First-principles data

With PBE0, we obtain for germanium tetrahydride (C2/c, no. 15) (at 2 GPa) a calculated E<sub>g</sub> of 6.82 eV.